LAK on r2SCAN geometries gives an O atom (bonded to 3 In and 1 Zn; 3.16 Å from the defect) at interstitial H (charge -1; as H on metal; nearest metals In at 2.0 Å, In at 2.0 Å, Zn at 2.8 Å, In at 2.9 Å and In at 3.8 Å) in amorphous indium-zinc oxide (1:1 In:Zn) (remark: such values missed their lab check; a learned potential made the glass; usually not the lowest form at this charge; the sign means little, as η is near 1) a quadrupole coupling C_Q of ¹⁷O of -2.17 MHz.
DFT (r2SCAN) gives an O atom (neighbours Ga at 1.89 Å (which has 4 O), Zn at 1.97 Å (5 O), Zn at 2.06 Å (4 O), In at 2.63 Å (6 O); 2.02 Å from the defect) at an O vacancy (charge +2; the missing O was bonded to 2 In and 2 Zn; nearest metals Zn at 2.0 Å, In at 2.4 Å, In at 2.4 Å, Zn at 3.0 Å and Ga at 3.4 Å) in amorphous In-Ga-Zn oxide (In:Ga:Zn = 1:1:2) (remark: such values missed their lab check; a learned potential made the glass; includes a lasting rearrangement of the glass) a quadrupole coupling C_Q of ¹⁷O of -3.54 MHz and a field-gradient asymmetry η of 0.38.
HSE06 on r2SCAN geometries gives an O atom (bonded to 2 In, 1 Ga and 1 Zn; 3.97 Å from the defect) at an O vacancy holding one H (charge -1; as H on metal; the missing O was bonded to 1 In and 2 Ga; nearest metals Ga at 1.9 Å, In at 2.0 Å, Ga at 2.7 Å, Zn at 3.1 Å and Zn at 3.3 Å) in In-Ga-Zn oxide (amorphous, 2:1:1 metal atomic ratio) (remark: such values missed their lab check; a learned potential made the glass; it may ionize in a larger cell; metals trap two of the electrons, and in HSE06 such forms are almost never as stable as charge +1) a quadrupole coupling C_Q of ¹⁷O of 1.80 MHz.
HSE06 on r2SCAN geometries gives an O atom (bonded to 1 Ga and 2 Zn; 3.20 Å from the defect) at interstitial H (charge -1; as H on metal; nearest metals Ga at 1.6 Å, Zn at 2.1 Å, In at 2.7 Å, Zn at 3.2 Å and Ga at 3.3 Å) in In-Ga-Zn oxide (amorphous, 1:3:6 metal atomic ratio) (remark: such values missed their lab check; a learned potential made the glass; usually not the lowest form at this charge; includes a lasting rearrangement of the glass) a quadrupole coupling C_Q of ¹⁷O of 4.85 MHz.
LAK on r2SCAN geometries predicts that an O atom (bonded to 1 In and 2 Ga at 1.81 to 2.31 Å) in amorphous In-Ga-Zn oxide (In:Ga:Zn = 1:3:2) (defect-free, quenched sample 4) (remark: such values missed their lab check; a learned potential made the glass; the sign means little, as η is near 1) has a quadrupole coupling C_Q of ¹⁷O of -4.74 MHz.
LAK on r2SCAN geometries gives an O atom (bonded to 2 Ga and 1 Zn; 3.24 Å from the defect) at interstitial H (charge -1; as H on metal; nearest metals Ga at 1.6 Å, Zn at 1.8 Å, Ga at 2.9 Å, Ga at 3.2 Å and Zn at 3.2 Å) in amorphous gallium-zinc oxide (2:1 Ga:Zn) (remark: such values missed their lab check; a learned potential made the glass; usually not the lowest form at this charge; includes a lasting rearrangement of the glass) a quadrupole coupling C_Q of ¹⁷O of 4.73 MHz.
HSE06 on r2SCAN geometries predicts that an O atom (bonded to 1 In, 1 Ga and 1 Zn; 3.41 Å from the defect) at interstitial H (charge -1; as a hydroxyl; nearest metals In at 2.7 Å, In at 2.8 Å, In at 2.8 Å, Ga at 2.9 Å and Zn at 3.3 Å) in In-Ga-Zn oxide (amorphous, 3:1:2 metal atomic ratio) (remark: such values missed their lab check; a learned potential made the glass; it may ionize in a larger cell; metals trap two of the electrons, and in HSE06 such forms are almost never as stable as charge +1) has a quadrupole coupling C_Q of ¹⁷O of 6.57 MHz.
LAK on r2SCAN geometries predicts that an O atom (bonded to 2 In, 1 Ga and 1 Zn; 2.61 Å from the defect) at an O vacancy holding one H (charge -1; as H on metal; the missing O was bonded to 3 In and 1 Ga; nearest metals Ga at 2.0 Å, In at 2.3 Å, In at 2.3 Å, In at 2.8 Å and Zn at 3.5 Å) in In-Ga-Zn oxide (amorphous, 3:2:1 metal atomic ratio) (remark: such values missed their lab check; a learned potential made the glass; it may ionize in a larger cell; metals trap two of the electrons, and in HSE06 such forms are almost never as stable as charge +1; includes a lasting rearrangement of the glass) has a quadrupole coupling C_Q of ¹⁷O of -2.82 MHz.
DFT (r2SCAN) predicts that an O atom (bonded to 3 In and 1 Zn; 2.72 Å from the defect) at an O vacancy (charge 0; the missing O was bonded to 2 In, 1 Ga and 1 Zn; nearest metals In at 1.6 Å, In at 2.0 Å, Zn at 2.5 Å, Ga at 2.8 Å and Zn at 3.6 Å) in In-Ga-Zn oxide (amorphous, 5:1:3 metal atomic ratio) (remark: such values missed their lab check; a learned potential made the glass) has a quadrupole coupling C_Q of ¹⁷O of -2.33 MHz and a field-gradient asymmetry η of 0.59.
DFT (r2SCAN) predicts that an O atom (bonded to 1 In, 1 Ga and 2 Zn; 3.44 Å from the defect) at an O vacancy holding one H (charge -1; as H on metal; the missing O was bonded to 1 In, 1 Ga and 1 Zn; nearest metals Ga at 1.8 Å, Zn at 2.1 Å, In at 2.6 Å, Zn at 2.7 Å and Zn at 3.3 Å) in InGaZnO<sub>4</sub> with an amorphous structure (remark: such values missed their lab check; a learned potential made the glass; it may ionize in a larger cell; metals trap two of the electrons, and in HSE06 such forms are almost never as stable as charge +1; includes a lasting rearrangement of the glass) has a quadrupole coupling C_Q of ¹⁷O of -1.11 MHz and a field-gradient asymmetry η of 0.55.
HSE06 on r2SCAN geometries predicts that an O atom (bonded to 2 In and 1 Ga; 2.52 Å from the defect) at interstitial H (charge +1; as a hydroxyl; nearest metals Ga at 2.4 Å, Zn at 2.8 Å, In at 2.8 Å, In at 3.4 Å and In at 3.5 Å) in In-Ga-Zn oxide (amorphous, 2:3:1 metal atomic ratio) (remark: such values missed their lab check; a learned potential made the glass) has a quadrupole coupling C_Q of ¹⁷O of 3.85 MHz.
DFT (r2SCAN) predicts that an O atom (bonded to 3 Ga; 3.42 Å from the defect) at an O vacancy holding two H (charge +2; as one H on metal and a hydroxyl; the missing O was bonded to 1 In, 2 Ga and 1 Zn; nearest metals Ga at 1.7 Å, Ga at 2.2 Å, In at 2.4 Å, Zn at 2.5 Å and Zn at 3.6 Å) in In-Ga-Zn oxide (amorphous, 1:2:1 metal atomic ratio) (remark: such values missed their lab check; a learned potential made the glass) has a quadrupole coupling C_Q of ¹⁷O of 6.00 MHz and a field-gradient asymmetry η of 0.33.
DFT (r2SCAN) predicts that an O atom (bonded to 1 Ga and 3 Zn; 3.49 Å from the defect) at an O vacancy holding one H (charge -1; as H on metal; the missing O was bonded to 4 Zn; nearest metals Zn at 1.7 Å, Zn at 2.1 Å, Zn at 2.2 Å, Zn at 2.7 Å and Ga at 3.1 Å) in amorphous Ga-Zn oxide (Ga:Zn = 1:5) (remark: such values missed their lab check; a learned potential made the glass; it may ionize in a larger cell; metals trap two of the electrons, and in HSE06 such forms are almost never as stable as charge +1; the sign means little, as η is near 1) has a quadrupole coupling C_Q of ¹⁷O of -1.71 MHz and a field-gradient asymmetry η of 0.96.
LAK on r2SCAN geometries predicts that an O atom (bonded to 2 In, 1 Ga and 1 Zn; 2.67 Å from the defect) at an O vacancy holding two H (charge +2; as one H on metal and a hydroxyl; the missing O was bonded to 2 In, 1 Ga and 1 Zn; nearest metals In at 1.6 Å, Ga at 2.4 Å, In at 2.5 Å, Zn at 2.8 Å and In at 3.7 Å) in In-Ga-Zn oxide (amorphous, 4:1:1 metal atomic ratio) (remark: such values missed their lab check; a learned potential made the glass) has a quadrupole coupling C_Q of ¹⁷O of 2.61 MHz.
DFT (r2SCAN) gives an O atom (bonded to 3 Ga; 2.40 Å from the defect) at an O vacancy (charge 0; the missing O was bonded to 4 Ga; nearest metals Ga at 1.4 Å, Ga at 2.0 Å, Ga at 2.1 Å, Ga at 2.2 Å and Ga at 3.4 Å) in Ga<sub>2</sub>O<sub>3</sub> with an amorphous structure (remark: such values missed their lab check; a learned potential made the glass) a quadrupole coupling C_Q of ¹⁷O of 4.71 MHz and a field-gradient asymmetry η of 0.88.
r2SCAN with semicore states gives an O atom (bonded to 4 In at 2.18 to 2.59 Å) in amorphous indium-gallium oxide (3:1 In:Ga) (defect-free quenched configuration #3) (remark: such values missed their lab check; a learned potential made the glass; the sign means little, as η is near 1) a quadrupole coupling C_Q of ¹⁷O of 2.07 MHz.